{"formula": "Ti-Ta-Nb-Mo compound TiTa₂NbMo₄", "sg": "R3̄m, no. 166", "case": "(112̄0) face, d_slab = 6.8 Å", "xc": "GGA-PBEsol", "specific surface energy [J m⁻²]": 2.9}
{"formula": "Fe", "case": "(0001)-oriented film, about 8 Å thick, with indium in place of the outermost iron", "xc": "DFT-LDA", "near-Fermi-level density of states (DOS, window half-width ≈ 0.2 eV) [states/eV per atom]": 1.044, "near-EF spin polarization [%]": -3.27, "highest spin magnetic moment among all atomic sites [μB]": 0.683}
{"formula": "Ca-Y-Ag compound CaY₃Ag₄", "sg": "P4/mmm, no. 123", "case": "Ag_Y (q = 0) center (site 2 of 3), 32-atom host supercell", "xc": "r²SCAN", "near-Fermi-level density of states (DOS, window half-width ≈ 0.4 eV) [states/eV per atom]": 0.659}
{"formula": "CoAl2TeO8", "sg": "Cmmm", "case": "neutral O vacancy (next to 2 Al and 1 Te), 24-atom cell, from the pure elements", "xc": "r²SCAN", "formation energy E_f [eV]": 4.0}
{"formula": "L12 Ni₃Fe", "sg": "Pm3̄m, no. 221", "experiment": "ordered moment = 3.1 μB (single crystal, for Fe, 300 K, atomically ordered, neutron scattering)", "xc": "r²SCAN", "near-Fermi-level density of states (DOS, window half-width ≈ 0.4 eV) [states/eV per atom]": 0.607, "near-EF spin polarization [%]": -56.97, "highest spin magnetic moment among all atomic sites [μB]": 3.209}
{"formula": "D03 Fe₃Al", "case": "Zn_Fe center (next to 8 Fe), on 1 of 24 sublattice sites", "xc": "GGA-PBEsol", "near-Fermi-level density of states (DOS, window half-width ≈ 0.4 eV) [states/eV per atom]": 0.977, "near-EF spin polarization [%]": -28.98, "highest spin magnetic moment among all atomic sites [μB]": 2.414}
{"formula": "CdSn₅Te₆ (cadmium tin telluride)", "sg": "C2/m, no. 12", "case": "Sb_Sn center (site 1 of 3), on 1 of 15 sublattice sites", "xc": "HSE", "remark": "doubtful: it includes the strain energy of another functional's geometry", "substitutional energy [eV]": 0.9}
{"formula": "Ba3SrPt2O9", "sg": "P-3m1", "case": "Cs substituting for Ba (9-fold site), 1 in 6", "xc": "r²SCAN", "near-Fermi-level density of states (DOS, window half-width ≈ 0.4 eV) [states/eV per atom]": 0.682}
{"formula": "Ge2Si2C", "sg": "Cm", "xc": "GGA-PBEsol", "remark": "without LO-TO splitting", "maximum zone-center phonon frequency (no LO-TO splitting) [cm-1]": 733}
{"formula": "Ni-Cu-Al compound Ni₂Cu₂Al₃", "sg": "I4mm, no. 107", "xc": "optPBE-vdW", "near-Fermi-level density of states (DOS, window half-width ≈ 0.4 eV) [states/eV per atom]": 0.341}
{"formula": "Ga₂Al₂PAs₃", "sg": "Amm2, no. 38", "case": "In_Al center (next to 2 As and 2 P), on 1 of 8 sublattice sites", "xc": "SevenNet-l3i5 (machine-learned potential)", "substitutional energy [eV]": 0.6}
{"formula": "Sc₂AsSe", "sg": "P4/mmm, no. 123", "case": "Se_Sc (q = 0) center (next to 4 As and 2 Se), 32-atom host supercell", "xc": "HSE", "near-Fermi-level density of states (DOS, window half-width ≈ 0.4 eV) [states/eV per atom]": 0.319}
{"formula": "YRuAl11", "sg": "P-1", "case": "neutral Al vacancy (next to 9 Al, 1 Ru and 2 Y), 26-atom cell, from the pure elements", "xc": "r2SCAN+SOC", "remark": "doubtful: it includes the strain energy of another functional's geometry", "formation energy E_f [eV]": 0.6}
{"formula": "Pt-Pd-Al compound Pt₈PdAl₂", "sg": "P1̄, no. 2", "case": "v_Al (q = 0) center, 33-atom supercell, referenced to the pure elements", "xc": "r²SCAN", "formation energy E_f [eV]": 3.4}
{"formula": "Ag-Al compound AgAl", "sg": "C2/m, no. 12", "case": "(100) face, d_slab = 4.1 Å", "xc": "HSEsol", "remark": "doubtful: it includes the strain energy of another functional's geometry", "specific surface energy [J m⁻²]": 1.2}
{"formula": "SnMoSe₄ (tin molybdenum selenide)", "sg": "Cm, no. 8", "case": "two-dimensional crystal, 2-layer-thick film", "xc": "HSE", "near-Fermi-level density of states (DOS, window half-width ≈ 0.2 eV) [states/eV per atom]": 0.269}
{"formula": "Ir-Fe-Ni compound Ir₃Fe₃Ni", "sg": "Cmcm, no. 63", "xc": "GGA-PBEsol", "remark": "not the ground state", "mass density [g cm⁻³]": 15.53, "average distance from each atom to its closest neighbor [Å]": 2.513, "unit-cell parameter a [Å]": 3.755, "lattice constant b [Å]": 24.37, "c-axis length [Å]": 3.754, "average distance d_avg from Ni to the 12 nearest atoms [Å]": 2.566}
{"formula": "Ba3SiS5", "sg": "P-43m", "xc": "PBEsol+D4", "bulk elastic modulus [GPa]": 46}
{"formula": "SrO (strontium oxide)", "case": "(101̄1)-oriented film, about 15 Å thick, with sulfur in place of the outermost oxygen", "xc": "GGA-PBEsol", "EA [eV]": 5.3}
{"formula": "AuAg4", "sg": "I4/mmm", "case": "(001) surface, 10.3 Å film", "xc": "GGA-PBEsol", "near-Fermi-level density of states (DOS, window half-width ≈ 0.2 eV) [states/eV per atom]": 0.253}
{"formula": "ZrCoGe (zirconium cobalt germanide)", "sg": "Pnma, no. 62", "xc": "GGA-PBEsol", "cell volume per atom [Å^3/atom]": 15}
{"formula": "Mg-Au-Zn compound Mg₂Au₉Zn", "sg": "P4/mmm, no. 123", "case": "Ga_Au center (site 1 of 4), on 1 of 18 sublattice sites", "xc": "r2SCAN+SOC", "remark": "doubtful", "near-Fermi-level density of states (DOS, window half-width ≈ 0.4 eV) [states/eV per atom]": 0.295}
{"formula": "Mo-Ru compound MoRu₆", "sg": "C2/m, no. 12", "xc": "WC", "remark": "doubtful: it includes the strain energy of another functional's geometry", "heat of formation [eV per atom]": 0.1}
{"formula": "Co-Al compound CoAl₃", "sg": "P3̄m1, no. 164", "case": "(101̄0) face, d_slab = 14.6 Å", "xc": "HSE", "near-Fermi-level density of states (DOS, window half-width ≈ 0.2 eV) [states/eV per atom]": 0.283, "near-EF spin polarization [%]": -9.13, "highest spin magnetic moment among all atomic sites [μB]": 1.467}